Simulation summary

At the ωB97M-V//ωB97X-D3(BJ) level, gaseous Zr(NMe2)3(O2CH) (name: tris(dimethylamido)(formato)zirconium) (remark: the ion is at best metastable) shows a Zr 4d share of the extra electron's orbital in the relaxed anion of 88 %, a C 2p share of the extra electron's orbital in the relaxed anion of 6 % and a root-mean-square radius of the extra electron's orbital in the relaxed anion of 1.6 Å.